Computed values

Within DFT (r2SCAN), Nb₃MnRh₄ intermetallic (space group Pmma, #51) is found to have an average QTAIM charge of Nb of 1.12 e, an average QTAIM charge of Mn of 0.62 e and an average QTAIM charge of Rh of -1.00 e.